Computed values

formula  space group  system  method  result  measured
BC$_{5}$Cl$_{3}$O$_{10}$  P1, triclinic  -  HSE06 hybrid DFT  theoretical least direct gap 6.62 eV  -
AgUO2(BO3)  Pbcm  -  HSE06 hybrid DFT  theoretical least direct gap 3.17 eV; theoretical band gap with spin-orbit coupling 2.90 eV  -
Fr$_{2}$O  Pnma, orthorhombic  -  HSE06 hybrid DFT  theoretical least direct gap 1.88 eV; theoretical band gap with spin-orbit coupling 1.79 eV  -
F$_{6}$NaNbRb$_{2}$  I4/mmm, tetragonal  -  HSE06 hybrid DFT  theoretical least direct gap 2.26 eV  -
Ca$_{2}$O$_{6}$PbZr  R3, rhombohedral  -  HSE06 hybrid DFT  theoretical least direct gap 3.63 eV; theoretical band gap with spin-orbit coupling 3.60 eV  -
BaCu$_{2}$Se$_{2}$SiTe$_{2}$  P3$_{1}$21, trigonal  -  r2SCAN+rVV10  theoretical least direct gap 1.32 eV  -
AlSbTeZn  Pmn2$_{1}$, orthorhombic  -  HSE06 hybrid DFT  theoretical least direct gap 2.21 eV  -
AgAlBe$_{2}$Te$_{4}$  I$\bar{4}$2m, tetragonal  -  HSE06 hybrid DFT  theoretical least direct gap 2.68 eV; theoretical band gap with spin-orbit coupling 2.16 eV  -
BiCl$_{2}$O$_{2}$Y  P4mm, tetragonal  -  r2SCAN meta-GGA  theoretical least direct gap 3.44 eV  -
Al$_{2}$Be$_{2}$CsSbTe$_{4}$  P$\bar{4}$2$_{1}$m, tetragonal  -  HSE06+D3  theoretical least direct gap 2.01 eV; theoretical band gap with spin-orbit coupling 1.78 eV; density 5.02 g/cm³; energy above competing phases 58 meV/atom  -
Y6WO12  R-3  -  HSE06 hybrid DFT  theoretical least direct gap 4.77 eV; theoretical band gap with spin-orbit coupling 4.61 eV; density 5.92 g/cm³; energy above competing phases -14 meV/atom  Y6WO12 (Fm-3m): density = 6000 kg/m³
KSb  P21/c  -  HSE06 hybrid DFT  theoretical least direct gap 1.25 eV; theoretical band gap with spin-orbit coupling 1.18 eV  band gap = 0.9 eV
ZnO  Immm  -  HSE06 hybrid DFT  theoretical least direct gap 2.33 eV  ZnO (P63mc): band gap = 3.2 eV (bulk)
AlTe  P2$_{1}$/c, monoclinic  -  HSE06 hybrid DFT  theoretical least direct gap 2.31 eV  -
Al$_{3}$Gd$_{2}$N$_{2}$O$_{10}$Si$_{2}$Y  I4$_{1}$/a, tetragonal  -  HSE06 hybrid DFT  theoretical least direct gap 4.61 eV; theoretical band gap with spin-orbit coupling 4.57 eV  -
Br$_{6}$NaRb$_{2}$Ru  I4/m, tetragonal  -  HSE06 hybrid DFT  theoretical least direct gap 2.10 eV  -
Ga$_{5}$In$_{3}$O$_{20}$Zn$_{8}$  P1, triclinic  -  r2SCAN meta-GGA  theoretical least direct gap 1.65 eV  -
Cs$_{2}$Mg$_{2}$O$_{12}$PtSb$_{2}$Ti  P$\bar{1}$, triclinic  -  HSE06 hybrid DFT  theoretical least direct gap 3.29 eV  -
BiGe7O15F  P1  no spin  HSE06 hybrid DFT  theoretical least direct gap 5.16 eV; density 3.89 g/cm³  -
KBa2NbO4(O2)  Pnma  -  HSE06 hybrid DFT  theoretical least direct gap 3.90 eV; theoretical band gap with spin-orbit coupling 3.90 eV  -
Bi$_{4}$Cl$_{3}$NbO$_{7}$  Cm, monoclinic  -  HSE06 hybrid DFT  theoretical least direct gap 3.44 eV; theoretical band gap with spin-orbit coupling 1.89 eV  -
Au$_{4}$Be$_{2}$F$_{3}$H$_{3}$O$_{8}$  P2$_{1}$/m, monoclinic  -  HSE06 hybrid DFT  theoretical least direct gap 3.03 eV; theoretical band gap with spin-orbit coupling 3.07 eV  -
Al$_{2}$Ge$_{5}$O$_{13}$  P$\bar{1}$, triclinic  -  r2SCAN+rVV10  theoretical least direct gap 3.63 eV  -
Al$_{2}$GeO$_{4}$  Ama2, orthorhombic  -  HSE06 hybrid DFT  theoretical least direct gap 5.43 eV; theoretical band gap with spin-orbit coupling 5.31 eV  -